Relaxed structures from a DFT study of these cases:
- a Si vacancy with added 3 H near the interface of amorphous SiO2 on amorphous InGaZnO4
- a Si vacancy near the interface of amorphous SiO2 on amorphous InGaZnO4

They can include metastable forms and reference structures, such as a clean host or a free molecule. Learned potentials proposed many of the starting structures, and made any amorphous part.

A periodic cell (Ga20H3In20O150Si34Zn20, charge -1), relaxed in r2SCAN:
247
Lattice="11 0 0 0 11 0 0 0 26.3236" pbc="T T T"
O 4.764 10.298 0.013
Si 9.285 10.047 0.108
O 7.598 9.95 0.207
O 9.748 0.533 0.332
O 6.727 1.876 0.344
O 4.65 3.727 0.514
O 1.548 7.487 0.499
Zn 8.851 2.138 0.58
Zn 0.446 5.791 0.588
Ga 6.268 0.159 0.726
O 2.18 2.512 0.72
O 2.128 10.451 0.792
In 5.401 5.769 0.884
O 9.537 6.033 0.961
O 6.642 7.434 1.119
O 9.987 9.048 1.201
In 8.618 7.557 1.898
Ga 0.936 8.709 1.916
Zn 2.994 3.888 1.987
In 1.923 1.004 2.197
O 9.054 3.224 2.151
O 1.064 4.729 2.175
O 6.053 10.787 2.487
O 4.322 5.39 2.648
Zn 4.628 9.379 2.735
Ga 10.698 3.6 2.845
O 2.733 8.46 2.826
O 6.013 2.842 3.127
O 10.976 7.451 3.061
O 0.761 10.247 3.116
O 0.443 1.995 3.292
O 3.524 10.936 3.337
O 3.138 2.543 3.443
Zn 7.877 2.497 3.472
Zn 3.685 6.988 3.732
O 8.162 8.554 3.653
Ga 5.594 4.514 3.761
O 7.057 5.63 3.867
Zn 0.804 5.891 3.928
Zn 7.427 10.3 3.861
In 5.057 1.214 4.007
O 8.578 0.833 4.213
Ga 2.249 9.857 4.17
O 5.163 8.203 4.258
O 10.386 4.5 4.485
In 10.657 0.618 4.668
In 9.964 8.162 4.758
O 2.454 6.105 4.901
Zn 6.856 7.397 4.873
Ga 2.591 2.205 5.187
O 6.186 10.896 5.269
O 1.771 0.561 5.406
O 4.826 4.61 5.433
In 8.437 4.937 5.363
O 7.324 3.16 5.523
O 2.698 8.994 5.69
O 10.64 9.81 5.695
O 8.604 6.952 5.812
O 4.298 1.905 5.904
O 0.212 6.954 6.038
Zn 5.064 9.306 5.974
O 10.1 1.87 6.309
O 1.903 3.569 6.28
Ga 3.213 5.001 6.276
In 7.929 1.252 6.359
Zn 10.897 3.65 6.36
Ga 1.897 7.525 6.49
Ga 5.688 3.541 6.73
O 6.276 7.963 6.944
O 9.479 4.769 7.26
In 2.097 10.475 7.291
O 3.054 6.418 7.414
O 8.265 10.486 7.373
Ga 10.061 6.598 7.494
O 4.292 10.177 7.539
O 6.206 1.905 7.606
Zn 10.121 9.785 7.57
Ga 4.594 0.994 7.668
O 6.652 4.908 7.678
O 4.043 3.934 7.866
Ga 7.578 8.862 7.889
O 1.524 8.59 8.094
O 2.805 1.304 8.189
O 9.268 8.104 8.239
Zn 10.367 1.634 8.343
O 0.354 0 8.388
Ga 2.41 3.078 8.382
Zn 5.767 6.646 8.381
O 8.514 2.217 8.535
O 0.565 3.236 8.705
Ga 7.992 4.029 8.659
O 0.448 6.134 8.72
In 2.348 7.011 9.383
O 4.405 7.689 9.442
Ga 6.882 1.513 9.526
O 5.116 0.756 9.599
O 6.921 9.206 9.586
Ga 10.861 4.682 9.657
Zn 4.85 4.109 9.819
In 4.821 9.67 9.793
O 9.027 4.968 9.879
Zn 0.849 9.643 9.923
O 6.638 3.348 10.023
O 3.116 3.079 10.192
O 6.428 6.291 10.357
O 2.748 10.129 10.359
O 3.615 5.588 10.546
In 3.031 1.121 10.755
O 10.303 10.456 10.784
O 7.644 0.746 11.032
O 1.429 8.063 11.049
In 8.393 9.671 10.975
Ga 8.075 5.985 11.132
Ga 4.87 6.827 11.245
O 0.68 4.974 11.266
O 9.695 2.601 11.521
Zn 2.533 4.292 11.58
O 9.125 7.408 11.622
Ga 10.549 0.99 11.824
O 4.824 8.621 11.946
O 1.322 1.589 12.025
In 7.584 2.774 12.062
O 3.969 0.251 12.375
In 0.337 6.911 12.381
O 7.642 4.857 12.537
O 5.599 2.416 12.592
Zn 10.849 3.757 12.6
In 2.78 9.219 12.624
O 7.598 9.393 12.898
O 4.738 5.966 13.043
O 9.907 0.042 13.359
Si 4.883 1.205 13.376
O 2.559 4.399 13.448
O 2.349 7.077 13.356
Ga 5.71 9.263 13.534
O 10.561 5.413 13.613
Zn 8.663 7.935 13.58
Zn 7.914 0.222 13.69
O 10.586 8.442 13.693
Si 3.262 5.803 13.844
O 1.391 10.378 13.835
O 6.002 0.101 13.894
O 8.254 2.1 14.049
In 6.553 5.629 14.141
In 1.869 1.635 14.215
O 10.933 2.578 14.161
Si 10.856 9.958 14.156
O 3.877 1.685 14.525
O 6.314 7.768 14.487
O 3.986 9.296 14.493
O 8.519 6.494 14.817
Si 9.528 2.533 14.969
Si 9.765 5.499 15.016
O 3.623 5.786 15.442
O 9.185 4.044 15.461
H 6.448 7.809 15.464
O 10.318 10.081 15.696
O 6.442 4.768 15.958
H 7.225 4.211 16.057
Si 3.971 9.607 16.091
O 10.783 5.958 16.17
O 9.648 1.584 16.269
O 1.614 1.772 16.25
O 5.34 10.402 16.406
O 7.852 10.768 16.508
O 2.682 10.401 16.628
Si 9.453 0.036 16.674
H 6.625 6.145 16.741
O 4.145 3.646 16.931
Si 3.507 5.117 16.919
O 6.523 7.102 17.043
O 4.114 8.275 16.989
Si 6.448 0.172 17.242
O 6.16 1.772 17.235
Si 2.332 0.847 17.313
O 1.951 5.017 17.38
Si 0.46 5.602 17.569
Si 4.824 2.511 17.834
Si 5.144 7.384 17.851
O 3.705 1.37 18.034
O 4.318 5.997 18.036
O 9.885 10.747 18.196
O 0.528 7.034 18.325
O 10.547 4.573 18.447
O 1.339 0.629 18.587
O 6.459 10.643 18.783
Si 10.848 0.627 19.16
O 10.1 2.064 19.25
O 5.639 8.133 19.225
O 5.308 3.158 19.259
O 2.579 8.177 19.591
Si 10.33 3.584 19.705
Si 1.169 7.392 19.738
Si 5.834 9.626 19.865
O 4.329 10.022 20.343
O 3.103 3.91 20.43
O 1.453 6.027 20.541
O 0.631 3.544 20.647
Si 4.701 3.849 20.572
O 0.17 8.345 20.58
O 10.954 10.975 20.635
O 9.102 4.096 20.664
O 5.179 5.389 20.79
Si 3.303 8.894 20.856
Si 1.784 4.553 21.07
O 6.709 9.7 21.223
Si 0.545 9.693 21.409
O 4.018 7.705 21.73
O 2.147 9.673 21.682
O 5.064 2.999 21.902
Si 4.962 6.42 22.018
Si 8.84 3.93 22.253
O 6.447 6.924 22.366
O 7.605 2.94 22.518
O 1.899 4.69 22.672
Si 6.761 10.314 22.738
O 6.084 0.787 22.819
O 8.869 7.973 22.818
Si 6.14 2.388 22.932
O 10.866 9.675 22.858
O 10.19 3.432 22.985
O 8.493 5.359 23
O 8.349 10.541 23.054
Si 7.803 6.833 23.192
O 4.341 5.561 23.275
Si 9.407 9.386 23.434
O 6.101 9.331 23.817
Si 2.901 5.062 23.868
O 5.773 2.864 24.447
Si 10.584 3.439 24.563
O 2.348 6.359 24.687
O 0.752 2.353 24.815
O 2.969 3.709 24.772
O 7.522 6.88 24.797
O 9.585 9.296 25.026
O 3.006 0.933 25.103
O 2.833 9.089 25.056
O 10.912 4.932 25.158
O 9.149 3.161 25.306
Si 2.261 2.376 25.425
In 8.704 5.258 25.605
In 6.177 8.445 25.632
Si 2.745 7.576 25.686
Si 3.163 10.481 25.873
Si 5.949 3.19 26.027
O 4.298 7.265 26.159
O 6.879 4.526 26.258

A periodic cell (Ga20H3In20O150Si34Zn20, charge -1), relaxed in r2SCAN:
247
Lattice="11 0 0 0 11 0 0 0 26.3236" pbc="T T T"
O 4.777 10.289 0.007
Si 9.294 10.038 0.106
O 7.607 9.94 0.204
O 9.758 0.523 0.332
O 6.741 1.866 0.354
O 4.66 3.711 0.521
O 1.554 7.481 0.501
Zn 8.862 2.125 0.591
Zn 0.452 5.786 0.596
Ga 6.278 0.148 0.731
O 2.183 2.505 0.726
O 2.141 10.447 0.794
In 5.405 5.757 0.886
O 9.543 6.025 0.966
O 6.647 7.422 1.122
O 9.993 9.035 1.195
In 8.623 7.549 1.903
Ga 0.939 8.701 1.922
Zn 2.992 3.884 1.996
In 1.924 0.997 2.202
O 9.054 3.221 2.153
O 1.067 4.725 2.179
O 6.055 10.78 2.489
O 4.321 5.385 2.646
Zn 4.628 9.376 2.742
Ga 10.699 3.597 2.849
O 2.729 8.456 2.829
O 6.014 2.84 3.127
O 10.972 7.446 3.061
O 0.762 10.243 3.114
O 0.441 1.989 3.291
O 3.525 10.932 3.339
O 3.138 2.538 3.447
Zn 7.876 2.494 3.476
Zn 3.685 6.983 3.731
O 8.163 8.555 3.652
Ga 5.595 4.512 3.762
O 7.059 5.63 3.862
Zn 0.8 5.889 3.938
Zn 7.426 10.299 3.87
In 5.055 1.214 4.008
O 8.578 0.832 4.217
Ga 2.247 9.857 4.176
O 5.162 8.197 4.255
O 10.385 4.498 4.485
In 10.657 0.618 4.673
In 9.963 8.164 4.759
O 2.454 6.104 4.9
Zn 6.854 7.397 4.873
Ga 2.592 2.206 5.193
O 6.178 10.894 5.269
O 1.775 0.56 5.407
O 4.825 4.615 5.431
In 8.436 4.938 5.361
O 7.321 3.161 5.521
O 2.707 8.993 5.692
O 10.658 9.806 5.692
O 8.602 6.953 5.81
O 4.302 1.912 5.905
O 0.211 6.952 6.033
Zn 5.056 9.305 5.973
O 10.102 1.872 6.31
O 1.902 3.572 6.279
Ga 3.212 5.005 6.277
In 7.933 1.26 6.365
Zn 10.897 3.651 6.367
Ga 1.895 7.527 6.49
Ga 5.684 3.543 6.729
O 6.273 7.965 6.936
O 9.476 4.771 7.255
In 2.1 10.477 7.296
O 8.276 10.479 7.346
O 3.047 6.419 7.416
Ga 10.058 6.6 7.491
O 4.293 10.183 7.54
O 6.205 1.907 7.609
Zn 10.131 9.779 7.568
Ga 4.592 0.999 7.67
O 6.648 4.915 7.671
O 4.042 3.94 7.864
Ga 7.577 8.867 7.877
O 1.514 8.594 8.088
O 2.803 1.313 8.183
O 9.265 8.104 8.237
O 0.353 0.005 8.383
Zn 10.364 1.637 8.35
Ga 2.407 3.086 8.382
Zn 5.757 6.651 8.373
O 8.511 2.228 8.527
O 0.561 3.243 8.7
Ga 7.988 4.038 8.654
O 0.444 6.137 8.716
In 2.334 7.023 9.386
O 4.397 7.697 9.43
Ga 6.874 1.53 9.527
O 5.108 0.767 9.604
O 6.924 9.223 9.571
Ga 10.856 4.687 9.656
Zn 4.843 4.125 9.818
In 4.825 9.675 9.795
O 9.022 4.986 9.866
Zn 0.854 9.667 9.932
O 6.631 3.365 10.02
O 3.112 3.091 10.191
O 2.752 10.139 10.342
O 6.417 6.303 10.357
O 3.603 5.601 10.547
In 3.04 1.129 10.75
O 10.309 10.483 10.783
O 7.649 0.77 11.02
In 8.408 9.681 10.955
Ga 8.075 6.008 11.115
O 1.417 8.077 11.055
Ga 4.854 6.848 11.234
O 0.669 4.994 11.262
O 9.694 2.62 11.51
Zn 2.513 4.305 11.574
O 9.105 7.422 11.647
Ga 10.548 1.01 11.836
O 4.809 8.635 11.933
O 1.328 1.593 12.011
In 7.582 2.787 12.062
O 3.938 0.261 12.394
In 0.277 6.945 12.375
O 7.646 4.872 12.52
O 5.602 2.401 12.601
Zn 10.838 3.774 12.6
In 2.78 9.218 12.631
O 7.617 9.471 12.849
O 4.71 5.987 13.051
O 9.912 0.063 13.369
Si 4.878 1.195 13.388
O 2.554 4.397 13.446
O 2.315 7.083 13.368
Ga 5.739 9.23 13.543
O 10.569 5.419 13.612
Zn 7.893 0.255 13.654
Zn 8.571 7.992 13.686
O 10.531 8.449 13.706
Si 3.232 5.812 13.839
O 1.383 10.367 13.836
O 5.98 0.087 13.919
O 8.25 2.115 14.048
In 6.602 5.808 14.042
O 10.929 2.548 14.125
In 1.873 1.636 14.183
Si 10.841 9.961 14.155
O 3.881 1.702 14.539
O 6.471 7.831 14.459
O 3.985 9.28 14.495
O 8.55 6.456 14.884
Si 9.537 2.523 14.966
Si 9.805 5.472 15.034
O 9.267 4.022 15.491
O 3.588 5.774 15.451
O 10.319 10.067 15.705
O 6.511 4.688 15.826
H 6.514 7.553 16.015
H 5.698 4.184 16.052
Si 3.948 9.623 16.079
O 1.612 1.837 16.22
O 10.867 5.926 16.162
O 9.656 1.562 16.26
O 5.316 10.393 16.445
H 6.593 5.428 16.484
O 7.843 10.758 16.506
O 2.673 10.455 16.598
Si 9.444 0.022 16.67
O 4.323 3.71 16.89
Si 3.497 5.128 16.932
O 6.452 7.115 16.926
O 4.031 8.294 17
Si 6.45 0.152 17.25
Si 2.295 0.891 17.281
O 6.146 1.754 17.261
O 1.978 4.922 17.438
Si 0.485 5.554 17.579
Si 5.119 7.423 17.802
Si 4.832 2.502 17.867
O 3.64 1.455 18.034
O 4.33 6.012 18.024
O 9.856 10.734 18.201
O 0.579 6.989 18.324
O 1.3 0.65 18.545
O 10.548 4.553 18.457
O 6.476 10.636 18.795
Si 10.823 0.619 19.152
O 5.662 8.115 19.188
O 10.069 2.051 19.267
O 5.301 3.161 19.28
O 2.601 8.136 19.605
Si 10.321 3.569 19.718
Si 1.185 7.364 19.747
Si 5.85 9.6 19.857
O 4.341 9.995 20.325
O 3.099 3.897 20.449
Si 4.694 3.843 20.602
O 1.443 6.009 20.574
O 0.181 8.336 20.559
O 10.967 10.964 20.622
O 0.628 3.52 20.652
O 9.102 4.095 20.679
O 5.173 5.383 20.801
Si 3.316 8.877 20.86
Si 1.775 4.53 21.091
O 6.713 9.662 21.221
Si 0.554 9.681 21.395
O 4.037 7.705 21.748
O 2.156 9.664 21.669
O 5.065 2.985 21.92
Si 4.968 6.41 22.035
Si 8.844 3.918 22.267
O 6.457 6.9 22.378
O 7.608 2.926 22.526
O 1.895 4.661 22.692
Si 6.77 10.292 22.732
O 6.093 0.766 22.803
O 8.88 7.956 22.819
O 10.874 9.657 22.843
Si 6.147 2.365 22.942
O 10.195 3.417 22.993
O 8.5 5.343 23.02
O 8.359 10.524 23.038
Si 7.814 6.82 23.206
O 4.338 5.548 23.282
Si 9.417 9.373 23.427
O 6.115 9.313 23.816
Si 2.899 5.052 23.881
O 5.777 2.83 24.456
Si 10.593 3.426 24.571
O 2.347 6.357 24.685
O 0.763 2.342 24.817
O 2.977 3.704 24.789
O 7.536 6.875 24.809
O 9.598 9.295 25.018
O 3.019 0.928 25.106
O 2.841 9.083 25.057
O 10.92 4.919 25.164
O 9.159 3.147 25.314
Si 2.27 2.368 25.434
In 8.712 5.244 25.614
In 6.182 8.437 25.639
Si 2.75 7.571 25.688
Si 3.173 10.475 25.875
Si 5.956 3.174 26.034
O 6.88 4.516 26.247
O 4.302 7.252 26.156

A periodic cell (Ga20H3In20O150Si34Zn20, charge -1), relaxed in r2SCAN:
247
Lattice="11 0 0 0 11 0 0 0 26.3236" pbc="T T T"
Si 9.313 10.062 0.099
O 7.624 9.972 0.201
O 9.778 0.552 0.291
O 6.754 1.894 0.37
O 4.663 3.744 0.527
O 1.583 7.514 0.523
Zn 8.88 2.143 0.602
Zn 0.476 5.82 0.599
Ga 6.291 0.174 0.73
O 2.193 2.527 0.74
O 2.19 10.478 0.821
In 5.424 5.791 0.897
O 9.572 6.059 0.972
O 6.686 7.441 1.111
O 10.013 9.075 1.197
In 8.654 7.581 1.914
Zn 3.014 3.915 2.011
Ga 0.973 8.742 1.958
O 9.08 3.256 2.144
In 1.938 1.03 2.23
O 1.09 4.756 2.178
O 6.042 10.81 2.484
O 4.349 5.426 2.659
Zn 4.598 9.432 2.765
Ga 10.72 3.629 2.851
O 2.727 8.508 2.877
O 6.031 2.896 3.11
O 10.977 7.483 3.066
O 0.779 10.293 3.133
O 0.455 2.027 3.324
O 3.526 10.982 3.396
O 3.141 2.578 3.464
Zn 7.904 2.567 3.495
Zn 3.702 7.025 3.733
O 8.173 8.591 3.653
Ga 5.639 4.564 3.772
Zn 7.448 10.345 3.837
O 7.102 5.679 3.872
Zn 0.812 5.924 3.932
In 5.075 1.276 4.003
O 8.598 0.871 4.197
O 5.179 8.241 4.248
Ga 2.231 9.939 4.261
O 10.406 4.538 4.481
In 10.661 0.667 4.714
In 9.966 8.196 4.766
O 2.466 6.139 4.891
Zn 6.866 7.429 4.87
Ga 2.62 2.216 5.222
O 6.218 10.954 5.253
O 4.865 4.703 5.446
In 8.472 4.99 5.412
O 1.776 0.59 5.474
O 7.37 3.221 5.466
O 2.746 9.041 5.743
O 10.686 9.83 5.679
O 8.612 7.009 5.844
O 4.34 1.973 5.894
Zn 5.084 9.345 5.945
O 0.22 6.972 6.033
In 7.879 1.266 6.339
O 10.045 1.93 6.339
O 1.928 3.607 6.301
Zn 10.918 3.69 6.343
Ga 3.229 5.053 6.268
Ga 1.893 7.573 6.473
Ga 5.716 3.621 6.721
O 6.281 7.972 6.914
O 9.563 4.813 7.271
O 8.305 10.483 7.296
O 3.032 6.458 7.405
Ga 10.094 6.638 7.515
O 4.409 10.256 7.509
In 2.216 10.495 7.453
O 6.272 2.055 7.564
Zn 10.174 9.823 7.555
Ga 4.726 1.073 7.697
O 6.715 4.925 7.718
Ga 7.605 8.877 7.828
O 4.068 4.018 7.899
O 1.45 8.589 8.081
O 2.917 1.407 8.16
Zn 10.352 1.667 8.329
O 9.297 8.146 8.266
O 0.379 0.071 8.371
Ga 2.43 3.151 8.355
Zn 5.813 6.675 8.382
O 8.516 2.172 8.749
O 0.582 3.255 8.732
Ga 7.912 3.96 8.794
O 0.456 6.197 8.798
In 2.37 7.059 9.367
O 4.411 7.706 9.429
O 6.925 9.133 9.535
O 5.326 0.744 9.569
Ga 10.851 4.706 9.637
In 4.841 9.707 9.735
O 2.728 10.235 9.823
Ga 7.007 1.494 9.883
Zn 4.821 4.034 9.86
O 9.021 4.982 9.878
Zn 0.818 9.636 9.901
O 3.069 3.07 10.218
O 6.635 3.365 10.171
O 6.425 6.318 10.345
In 2.722 1.097 10.643
O 3.577 5.595 10.561
O 10.267 10.401 10.732
In 8.443 9.418 10.912
Ga 8.078 6.023 11.093
O 1.517 8.157 11.127
O 7.794 0.496 11.225
Ga 4.85 6.824 11.221
O 0.616 4.949 11.305
Zn 2.487 4.293 11.591
O 9.213 7.405 11.565
Ga 10.243 0.993 11.736
O 9.371 2.641 11.69
O 1.069 1.578 11.926
O 4.727 8.6 11.931
O 3.721 0.102 12.191
O 5.446 2.164 12.229
In 0.352 6.887 12.359
In 7.276 3.087 12.535
Zn 10.664 3.759 12.584
O 7.617 5.139 12.621
In 2.721 9.133 12.764
O 7.535 9.154 12.866
Si 4.712 1.055 13.138
O 4.71 6.036 13.057
Zn 7.795 0.21 13.265
O 9.815 10.978 13.307
O 2.282 7.054 13.446
Ga 5.699 9.178 13.449
O 2.55 4.402 13.465
O 10.421 5.452 13.605
Zn 8.72 7.85 13.594
O 5.884 0.016 13.656
O 10.588 8.408 13.701
Si 3.259 5.795 13.848
O 1.323 10.383 13.85
In 1.732 1.603 14.126
Si 10.783 9.951 14.126
O 8.156 1.945 14.151
O 10.841 2.59 14.174
O 3.758 1.61 14.292
In 6.494 5.779 14.326
O 6.136 3.81 14.473
O 3.952 9.312 14.531
O 6.147 7.831 14.689
Si 9.439 2.485 14.99
Si 9.685 5.454 15.038
O 8.457 6.53 14.993
H 6.417 3.345 15.268
O 9.041 4.013 15.408
H 5.451 7.823 15.364
O 3.667 5.82 15.453
O 10.278 10.07 15.674
Si 4.038 9.691 16.102
O 1.633 1.696 16.182
O 10.759 5.825 16.174
O 9.654 1.588 16.317
O 5.321 10.635 16.31
O 7.862 10.747 16.576
Si 9.457 0.029 16.678
O 2.742 10.35 16.778
O 4.391 3.781 16.928
Si 3.514 5.133 16.919
H 7.278 7.014 16.886
O 4.462 8.327 16.891
O 6.456 6.552 17.087
Si 6.468 0.233 17.235
Si 2.352 0.861 17.308
O 6.242 1.847 17.277
O 1.964 4.875 17.317
Si 0.483 5.495 17.553
Si 4.892 2.567 17.863
Si 5.224 7.302 17.876
O 3.714 1.486 17.971
O 4.163 6.098 18.074
O 9.954 10.715 18.18
O 0.601 6.946 18.269
O 10.58 4.504 18.471
O 1.372 0.711 18.6
O 6.406 10.647 18.75
Si 10.878 0.614 19.161
O 5.816 8.083 19.181
O 10.083 2.022 19.294
O 5.332 3.148 19.317
O 2.609 8.112 19.559
Si 10.341 3.538 19.745
Si 1.195 7.333 19.699
Si 5.875 9.596 19.843
O 4.35 9.929 20.276
O 3.112 3.884 20.459
O 1.446 5.979 20.525
O 0.192 8.307 20.513
Si 4.707 3.826 20.627
O 10.994 10.933 20.619
O 0.646 3.494 20.682
O 9.118 4.081 20.685
O 5.192 5.365 20.812
Si 3.317 8.832 20.83
Si 1.789 4.521 21.098
O 6.735 9.709 21.199
Si 0.566 9.638 21.378
O 2.168 9.619 21.645
O 4.039 7.668 21.716
O 5.061 2.977 21.952
Si 4.985 6.395 22.043
Si 8.853 3.923 22.277
O 6.466 6.91 22.37
O 7.613 2.936 22.533
O 1.911 4.706 22.69
Si 6.803 10.307 22.728
O 6.116 0.773 22.83
O 8.883 7.961 22.809
O 10.897 9.61 22.829
Si 6.159 2.374 22.969
O 10.205 3.428 23.003
O 8.508 5.354 23.004
O 8.396 10.535 23.013
Si 7.821 6.825 23.204
O 4.357 5.552 23.299
Si 9.434 9.369 23.422
O 6.161 9.305 23.796
Si 2.908 5.076 23.896
O 5.79 2.848 24.476
Si 10.599 3.45 24.584
O 2.367 6.386 24.696
O 0.767 2.363 24.832
O 2.976 3.726 24.794
O 7.546 6.881 24.805
O 9.606 9.304 25.013
O 3.024 0.954 25.109
O 2.85 9.113 25.064
O 10.933 4.944 25.168
O 9.163 3.177 25.322
Si 2.273 2.389 25.449
In 8.724 5.268 25.64
In 6.208 8.463 25.641
Si 2.769 7.602 25.702
Si 3.194 10.504 25.88
Si 5.967 3.2 26.055
O 4.324 7.287 26.162
O 6.891 4.541 26.264
O 4.807 10.318 26.297

A periodic cell (Ga20H3In20O150Si34Zn20, charge +2, net moment 1 μB), relaxed in r2SCAN:
247
Lattice="11 0 0 0 11 0 0 0 26.3236" pbc="T T T"
Si 9.306 10.104 0.076
O 4.73 10.308 0.072
O 7.612 10 0.163
O 9.771 0.568 0.421
O 6.72 1.925 0.447
Zn 0.463 5.819 0.53
O 1.545 7.511 0.505
Zn 8.84 2.155 0.597
O 4.624 3.779 0.592
Ga 6.266 0.183 0.712
O 2.139 2.541 0.713
O 2.073 10.444 0.812
In 5.396 5.829 0.906
O 9.563 6.05 0.984
O 6.652 7.486 1.133
O 9.998 9.063 1.143
Zn 3.008 3.916 1.949
In 8.639 7.591 1.887
Ga 0.899 8.781 1.861
O 9.069 3.307 2.121
In 1.887 1.051 2.169
O 1.092 4.8 2.165
O 6.023 10.844 2.48
Zn 4.58 9.447 2.639
O 4.295 5.479 2.671
Ga 10.7 3.695 2.815
O 2.674 8.511 2.818
O 10.939 7.558 3.085
O 5.985 2.936 3.155
O 0.691 10.295 3.157
O 0.479 2.109 3.324
O 3.486 10.982 3.332
O 3.159 2.564 3.402
Zn 7.844 2.615 3.393
O 8.142 8.601 3.639
Zn 3.656 7.057 3.712
Ga 5.56 4.605 3.772
Zn 0.827 5.993 3.821
Zn 7.437 10.372 3.775
O 7.016 5.738 3.885
In 5.018 1.286 3.982
O 8.534 0.951 4.121
Ga 2.23 9.885 4.131
O 5.1 8.319 4.22
O 10.332 4.668 4.418
In 10.606 0.676 4.581
Zn 6.825 7.517 4.798
In 9.947 8.276 4.775
O 2.392 6.243 4.946
Ga 2.48 2.232 5.099
O 6.234 10.994 5.245
In 8.395 5.044 5.348
O 1.666 0.587 5.417
O 4.778 4.676 5.436
O 7.307 3.263 5.545
O 2.609 9.105 5.715
O 10.044 10.042 5.761
O 4.154 1.867 5.898
O 8.615 7.04 5.887
Zn 5.058 9.466 5.876
O 1.777 3.644 6.06
In 7.929 1.291 6.231
O 10.104 1.96 6.213
Zn 10.841 3.759 6.168
Ga 3.103 4.964 6.22
O 0.205 7.23 6.16
Ga 1.961 7.575 6.485
Ga 5.648 3.603 6.729
O 6.2 8.061 6.828
O 9.49 4.854 7.274
In 2.048 10.582 7.272
O 3.146 6.447 7.399
O 6.16 1.926 7.506
Ga 9.975 6.744 7.476
O 4.256 10.234 7.516
Ga 4.54 1.064 7.646
O 6.578 4.998 7.649
O 3.926 3.973 7.75
Zn 9.897 10.025 7.682
Zn 5.286 6.565 7.807
O 7.875 10.719 7.798
Ga 7.439 8.852 7.933
Zn 10.508 1.819 8.196
O 1.713 8.687 8.237
O 8.608 2.271 8.344
O 9.184 8.266 8.297
O 0.323 0.071 8.404
O 2.821 1.336 8.428
Ga 7.982 4.053 8.518
Ga 2.554 3.156 8.626
O 0.713 3.337 8.812
O 0.357 6.269 8.778
Ga 7.091 1.196 9.116
O 4.476 7.589 9.328
In 2.292 6.99 9.41
O 5.2 0.694 9.608
Ga 10.801 4.748 9.614
In 4.79 9.632 9.623
O 6.816 8.88 9.685
O 6.795 3.141 9.818
O 8.951 4.928 9.88
Zn 0.996 9.63 9.911
O 3.358 3.194 10.411
Zn 5.215 3.872 10.631
O 7.819 0.529 10.722
O 2.934 10.113 10.695
In 3.21 1.141 10.833
O 10.376 10.18 10.808
O 3.345 5.853 10.879
In 8.44 9.427 10.866
O 6.195 5.663 10.991
Ga 4.868 6.886 11.023
O 1.406 8.04 11.147
O 9.898 2.433 11.328
O 0.483 4.993 11.334
Ga 8.011 5.723 11.297
In 7.869 2.481 11.5
Zn 2.34 4.377 11.612
Ga 10.639 0.789 11.669
O 8.933 7.236 11.747
O 1.339 1.468 11.857
O 4.77 8.485 11.972
O 5.893 2.68 12.323
In 0.127 6.936 12.348
Zn 10.407 3.863 12.572
O 8.15 4.373 12.586
In 2.705 8.918 12.684
O 7.632 9.425 12.799
O 3.695 1.355 12.942
O 9.983 0.1 13.338
O 5.976 0.206 13.413
Si 5.202 1.642 13.439
Ga 5.766 9.285 13.383
O 2.176 6.865 13.514
Zn 7.969 0.157 13.584
O 2.373 4.15 13.551
O 4.554 5.505 13.585
O 10.366 5.529 13.718
Zn 8.462 7.864 13.716
O 10.391 8.424 13.682
O 1.397 10.204 13.749
In 1.839 1.816 13.888
O 8.254 2.021 14.073
O 10.883 2.741 14.145
Si 10.848 9.916 14.105
In 6.89 3.777 14.169
Si 2.845 5.566 14.177
O 6.552 7.899 14.377
O 4.086 9.327 14.392
O 5.457 5.431 14.561
O 5.413 2.496 14.789
Si 9.539 2.489 14.983
H 6.092 7.537 15.14
Si 9.813 5.407 15.203
O 8.917 4.013 15.4
O 8.739 6.632 15.397
O 10.371 10.081 15.661
O 2.245 1.696 15.827
O 3.069 5.632 15.751
Si 4.196 9.616 15.998
H 8.045 6.681 16.091
O 0.031 5.386 16.221
O 5.418 10.66 16.171
O 9.793 1.583 16.275
O 7.922 10.821 16.457
Si 9.526 0.017 16.663
O 4.709 8.245 16.718
O 2.881 10.245 16.686
Si 2.527 0.803 17.113
O 4.407 3.769 17.109
Si 6.518 0.217 17.203
Si 3.415 5.03 17.221
O 6.657 6.556 17.231
O 6.317 1.818 17.394
Si 0.492 5.35 17.762
O 1.968 4.684 17.869
H 7.085 5.996 17.891
Si 5.296 7.283 17.869
O 3.795 1.366 17.973
Si 4.94 2.496 17.963
O 1.273 0.836 18.128
O 4.184 6.141 18.12
O 9.939 10.7 18.176
O 0.52 6.892 18.255
O 10.397 4.5 18.581
O 6.43 10.519 18.658
Si 10.963 0.637 19.032
O 5.797 8.044 19.206
O 10.108 1.985 19.291
O 5.31 3.026 19.448
O 2.543 8.077 19.521
Si 1.108 7.341 19.69
Si 10.274 3.482 19.838
Si 5.845 9.572 19.828
O 4.3 9.886 20.203
O 0.359 10.982 20.435
O 3.101 3.994 20.471
O 0.122 8.364 20.456
O 1.311 6.001 20.554
O 0.62 3.495 20.711
Si 4.676 3.792 20.711
O 9.014 3.97 20.739
Si 3.307 8.757 20.79
O 5.303 5.284 20.858
Si 1.742 4.558 21.114
O 6.667 9.74 21.195
Si 0.611 9.664 21.317
O 4.067 7.59 21.625
O 2.179 9.475 21.692
Si 5.026 6.359 22.043
O 4.911 2.955 22.063
Si 8.764 3.9 22.338
O 6.481 6.93 22.398
O 7.482 2.983 22.63
O 1.88 4.724 22.704
O 10.815 9.786 22.691
Si 6.721 10.317 22.736
O 8.899 8 22.832
O 6.023 0.771 22.862
Si 6.046 2.364 23.044
O 10.131 3.38 23.015
O 8.513 5.37 23.031
O 8.307 10.565 23.016
Si 7.844 6.853 23.223
O 4.354 5.549 23.3
Si 9.413 9.452 23.377
O 6.078 9.308 23.799
Si 2.904 5.066 23.892
O 5.689 2.799 24.565
Si 10.559 3.43 24.581
O 2.362 6.359 24.718
O 0.73 2.345 24.813
O 2.962 3.707 24.785
O 7.569 6.915 24.828
O 9.662 9.443 24.964
O 2.982 0.933 25.133
O 2.817 9.105 25.065
O 10.899 4.927 25.156
O 9.123 3.175 25.333
Si 2.236 2.381 25.421
In 8.696 5.263 25.648
In 6.191 8.461 25.626
Si 2.747 7.594 25.697
Si 3.132 10.486 25.894
Si 5.917 3.215 26.11
O 4.301 7.308 26.178
O 6.842 4.562 26.274
